DFT results

RuGeSi (space group P4/nmm), (001) surface, film thickness 10.7 Å / HISS+SOC (remark: doubtful) / density of states within about 0.2 eV of the Fermi energy: 0.241 states/eV per atom